First-principles data

WC predicts that cubic C1 Mn3 Zn1 (space group Pm-3m) has a net magnetic moment μ of 1.42 Bohr magnetons per atom. As measured, it has a saturation moment per atom of 0.948 μB (perovskite, ferromagnetic, per Mn atom).
PBEsol gives TbAgTe2 (space group P-421m) a net magnetic moment μ of 0.00 Bohr magnetons per atom.